Simulation summary

| Compound | Symmetry | System | Theory | Result |
|---|---|---|---|---|
| Ca2SSe2Sn | No. 44 | - | rSCAN | hole mass (harmonic mean over directions) 0.263 m_e |
| strontium palladium oxide (SrPdO3) | No. 12 | +1% (010) biaxial strain | GGA-PBEsol | static permittivity 18.2 |
| Br2ILi | No. 194 | - | MACE-MPA-0 (machine-learned potential) | lowest optical phonon at the zone centre (negative if imaginary) 16.21 cm⁻¹ |
| VWCr2 | Fm-3m | - | PET-OMAD-S (machine-learned potential) | volume 12.7 Å³ per atom |